Within DFT (r2SCAN), tetragonal B1 Ni1 Ta4 (#125) is found to have an E_form of -0.35 eV atom⁻¹.
Experimentally, Nb1 Ni1 (phase not stated) has a formation enthalpy of -45.2 kJ/mol. rhombohedral Nb1 Ni1 (#166) was studied in r2SCAN+rVV10, where its E_form equals -0.21 eV atom⁻¹.
Within r2SCAN+U, rhombohedral La2 Ni1 O6 Zn1 (#148) is found to have an E_form of -2.55 eV atom⁻¹.
rhombohedral Hg (spin-restricted) was studied in r2SCAN+rVV10, where its E_form equals 0.00 eV atom⁻¹.
triclinic La1 O32 Zr15 (#1) was studied in PBE0, where its E_form equals -3.53 eV atom⁻¹.
MnVO4 (Imma) was studied in DFT (r2SCAN), where its E_form equals -2.34 eV atom⁻¹.
Within DFT (r2SCAN), Gd3AlO (Pm-3m) is found to have an E_form of -1.43 eV atom⁻¹.
Within r2SCAN+U+rVV10, alpha-Cu3V2O8 is found to have an E_form of -1.62 eV atom⁻¹.
Within DFT (r2SCAN), orthorhombic Ge2 K1 Pt1 (#63) is found to have an E_form of -0.39 eV atom⁻¹.
Within r2SCAN+rVV10, TaMoTe4 (Pmn21) is found to have an E_form of -0.36 eV atom⁻¹.
rhombohedral Ga2 O6 Sr3 (#146) was studied in HSEsol, where its E_form equals -2.55 eV atom⁻¹.
Within DFT (r2SCAN), tetragonal O6 Ra3 Sc2 (#139) is found to have an E_form of -3.21 eV atom⁻¹.